Calculated properties

## Co3 S5 Ti1 in P2_1/c
r2SCAN+rVV10 results
density: 4.87 g/cm³
energy above competing phases: 38 meV/atom
cohesive energy: 4.74 eV/atom
states at Fermi level: 0.16 per eV per atom

## Hf1 N3 Sn1 Y1 in C2/m
r2SCAN+rVV10 results
density: 7.09 g/cm³
energy above competing phases: 170 meV/atom
cohesive energy: 6.10 eV/atom

## W2N3 in P63/mmc, no spin
r2SCAN results
density: 11.80 g/cm³
cohesive energy: 6.25 eV/atom
states at Fermi level: 0.371 per eV per atom

## In4 Sb2 Se1 Sn1 in I-42m
r2SCAN+rVV10 results
density: 5.56 g/cm³
energy above competing phases: 31 meV/atom
cohesive energy: 3.03 eV/atom
states at Fermi level: 0.00 per eV per atom

## Ca1 Hf5 Sn3 in I4/mmm, non-spin-polarized
r2SCAN results
density: 9.93 g/cm³
cohesive energy: 5.19 eV/atom
states at Fermi level: 1.06 per eV per atom

## AgAlO2 in Pna21
r2SCAN results
density: 5.44 g/cm³
energy above competing phases: 83 meV/atom
cohesive energy: 5.13 eV/atom

## Ga1 Pt1 Ti1 in P6_3/mmc
r2SCAN results
density: 11.32 g/cm³
energy above competing phases: 17 meV/atom
cohesive energy: 5.28 eV/atom
states at Fermi level: 0.42 per eV per atom

## Ge1 In2 Pt1 S5 in C2/m
r2SCAN+rVV10 results
density: 5.51 g/cm³
energy above competing phases: 45 meV/atom
cohesive energy: 4.06 eV/atom

## Cs1 Ge2 Te3 Tl1 in P2_13
r2SCAN+rVV10 results
density: 5.80 g/cm³
energy above competing phases: 79 meV/atom
cohesive energy: 3.05 eV/atom

## ThZr5Ni2 in Amm2
r2SCAN results
density: 7.95 g/cm³
energy above competing phases: 37 meV/atom
cohesive energy: 5.65 eV/atom
states at Fermi level: 1.22 per eV per atom

## Ag1 As1 Co1 in P4/nmm
r2SCAN+rVV10 results
density: 8.86 g/cm³
energy above competing phases: 180 meV/atom
cohesive energy: 3.71 eV/atom
states at Fermi level: 0.53 per eV per atom

## Cu1 Mg1 Zn3 in P3_1
r2SCAN results
density: 6.45 g/cm³
energy above competing phases: 12 meV/atom
cohesive energy: 2.15 eV/atom
states at Fermi level: 0.21 per eV per atom

## N5 Sc1 Ti3 in Pbam
r2SCAN results
density: 4.66 g/cm³
cohesive energy: 6.42 eV/atom

## Cu3 In1 O3 in P2/c
r2SCAN results
density: 6.46 g/cm³
energy above competing phases: 58 meV/atom
cohesive energy: 4.16 eV/atom
states at Fermi level: 0.02 per eV per atom

## Be4 S4 Sn1 in R3m
r2SCAN+rVV10 results
density: 3.26 g/cm³
energy above competing phases: 154 meV/atom
cohesive energy: 4.43 eV/atom
states at Fermi level: 0.24 per eV per atom

## Ni3OsO6 in R3
r2SCAN+U results
density: 7.59 g/cm³
states at Fermi level: 0.235 per eV per atom